Computed values

GGA-PBEsol predicts that ScAuSi [P-6m2] (remark: doubtful: the average over energy may be far from the value at the Fermi level itself, and can even change the other way) has a density of states N(E) averaged over approximately E$_{F}$ ± 0.4 eV of 0.370 states/eV per atom. r2SCAN+SOC predicts that a tin-for-molybdenum substitution in molybdenum mononitride [P3m1] (substitution level 1/18) has a density of states N(E) averaged over approximately E$_{F}$ ± 0.4 eV of 0.538 states/eV per atom. r²SCAN predicts that a neutral arsenic vacancy (site 2 of 2) in Y$_{4}$BiAs$_{2}$Se [P2/m] (cell size N$_{atoms}$ = 32) has a density of states N(E) averaged over approximately E$_{F}$ ± 0.4 eV of 0.311 states/eV per atom. r²SCAN gives a neutral gallium antisite on the yttrium site in Y$_{2}$PdGa$_{7}$ [P-4m2] (cell size N$_{atoms}$ = 30) a density of states N(E) averaged over approximately E$_{F}$ ± 0.4 eV of 0.285 states/eV per atom. r²SCAN predicts that LaPt$_{4}$ [I4/mmm] has a density of states N(E) averaged over approximately E$_{F}$ ± 0.4 eV of 1.013 states/eV per atom, a shear modulus (VRH average) of 11.51 GPa, a Hill Young's modulus E$_{H}$ of 33.70 GPa, a single-crystal elastic constant C11 of 220.9 GPa, a single-crystal elastic constant C12 of 153.9 GPa and a single-crystal elastic constant C13 of 127.7 GPa. TM predicts that body-centered cubic vanadium has a density of states N(E) averaged over approximately E$_{F}$ ± 0.4 eV of 1.644 states/eV per atom. r²SCAN predicts that a neutral zinc vacancy (6-fold site) in LaAu$_{9}$Zn$_{3}$ [P-1] (cell size N$_{atoms}$ = 26) has a density of states N(E) averaged over approximately E$_{F}$ ± 0.4 eV of 0.312 states/eV per atom. N12 predicts that Nb substituting for Hf (site 1 of 2) in Hf2WTiO8 [Pm] (1 in 4) has a density of states N(E) averaged over approximately E$_{F}$ ± 0.4 eV of 0.481 states/eV per atom, a DOS spin polarization near E$_{F}$ of 15.60 %, a net spin magnetic moment per cell of 1.431 Bohr magnetons and a maximum spin magnetic moment on a single atom of 0.395 Bohr magnetons. HSEsol gives a strontium-for-titanium substitution (site 2 of 2) in Ni3Ti-type TiPt$_{3}$ (substitution level 1/12) a density of states N(E) averaged over approximately E$_{F}$ ± 0.4 eV of 0.327 states/eV per atom. r²SCAN predicts that neutral xenon at an interstitial site in PdZn$_{2}$F$_{6}$ [P-31m] (cell size N$_{atoms}$ = 27) (remark: doubtful: a missing or small moment may come from starting with too little spin, or none) has a density of states N(E) averaged over approximately E$_{F}$ ± 0.4 eV of 0.146 states/eV per atom. r2SCAN+D3(BJ)-ATM+SOC gives Nb$_{2}$AlC MAX phase a density of states N(E) averaged over approximately E$_{F}$ ± 0.4 eV of 0.340 states/eV per atom. BEEF-vdW gives a neutral arsenic antisite on the palladium site in Sc$_{5}$Pd$_{2}$As [Fmmm] (cell size N$_{atoms}$ = 32) a density of states N(E) averaged over approximately E$_{F}$ ± 0.4 eV of 1.024 states/eV per atom. GGA-PBEsol predicts that a neutral silicon antisite on the tellurium site in La$_{5}$Si$_{2}$Te [Fmmm] (cell size N$_{atoms}$ = 32) has a density of states N(E) averaged over approximately E$_{F}$ ± 0.4 eV of 1.123 states/eV per atom. HSE06 gives ScZrSnC [P-3m1] a density of states N(E) averaged over approximately E$_{F}$ ± 0.4 eV of 0.333 states/eV per atom. LDA predicts that a neutral nickel antisite on the ruthenium site in MgRuNiGa [F-43m] (cell size N$_{atoms}$ = 32) has a density of states N(E) averaged over approximately E$_{F}$ ± 0.4 eV of 0.425 states/eV per atom. HISS predicts that LaRu$_{2}$Ga$_{2}$ [I4/mmm] has a density of states N(E) averaged over approximately E$_{F}$ ± 0.4 eV of 0.300 states/eV per atom. r2SCAN+SOC predicts that Sb substituting for Pb (9-fold site) in Sr5Pb3F [Fmmm] (1 in 12) has a density of states N(E) averaged over approximately E$_{F}$ ± 0.4 eV of 0.430 states/eV per atom. HSE06 predicts that neutral boron at an interstitial site in Pt$_{5}$Cu$_{6}$ [P1] (cell size N$_{atoms}$ = 33) has a density of states N(E) averaged over approximately E$_{F}$ ± 0.4 eV of 0.344 states/eV per atom. r2SCAN+D3(BJ)-ATM+SOC predicts that a neutral tantalum vacancy (site 2 of 5) in Zr$_{3}$Ta$_{5}$C$_{8}$ [Cm] (cell size N$_{atoms}$ = 48) has a density of states N(E) averaged over approximately E$_{F}$ ± 0.4 eV of 0.236 states/eV per atom. r²SCAN predicts that a neutral cobalt vacancy in Co$_{2}$GaGe$_{2}$ [P-3m1] (cell size N$_{atoms}$ = 30) has a density of states N(E) averaged over approximately E$_{F}$ ± 0.4 eV of 0.367 states/eV per atom. HSE06 gives SrMg$_{6}$La$_{5}$ [Immm] a density of states N(E) averaged over approximately E$_{F}$ ± 0.4 eV of 0.872 states/eV per atom. r2SCAN-L predicts that Zn substituting for As in Zr4C2SbAs [P-6m2] (1 in 4) has a density of states N(E) averaged over approximately E$_{F}$ ± 0.4 eV of 0.500 states/eV per atom. GGA-PBEsol predicts that Hf$_{2}$Zn$_{3}$Al$_{3}$ [Pmmm] has a density of states N(E) averaged over approximately E$_{F}$ ± 0.4 eV of 0.278 states/eV per atom. mBEEF predicts that a molybdenum-for-vanadium substitution in VCo$_{3}$ [Pm-3m] (substitution level 1/8) has a density of states N(E) averaged over approximately E$_{F}$ ± 0.4 eV of 0.697 states/eV per atom.